Calculated properties

With a mean-field microkinetic model on RPBE//rev-vdW-DF2 (worse than guessing on published processes), we obtain for thermal ALD of Ir on Ir(111) using IrCl(CO)3 and O2 (doses: 10 Pa for 2 s then 100 Pa for 10 s, with 5 s purges) (remark: this model missed its lab check; the model has no sink for the precursor's carbon, so any that stays limits growth; etching; that may be false, as this functional puts deposition too far uphill; etching may be this functional's error) a net Ir growth per cycle at 200 °C of -30 atoms/nm², a net Ir growth per cycle at 300 °C of -12000 atoms/nm² and a net Ir growth per cycle at 400 °C of -48000 atoms/nm².